Simulation summary

When Ga3AlP2Sb2 (space group P3m1) is calculated with r2SCAN, the mean atomic volume is 24.4 Å³/atom.
When CaMg2Al2N4 (space group Cm) is calculated with HSE06, the computed band gap is 3.42 eV.
When AuPdIn2 (space group No. 6) is calculated with r2SCAN+SOC (remark: doubtful: it includes the strain energy of another functional's geometry), the ΔE_f is -0.37 eV atom⁻¹.
When MoNiAl (space group No. 187) is calculated with PBEsol, the softest optical mode frequency at q = 0 (negative if unstable) is 57.22 cm⁻¹.